Computed values

crystal	space group	theory	result
SeS₇	P1	the RPA on formation and cohesion (on r2SCAN's orbitals)	E_coh (RPA) 2.66 eV/atom; RPA formation energy 0.03 eV/atom
Ca2GaN	Cmcm	DFT-r2SCAN	volume per atom 20.3 Å^3/atom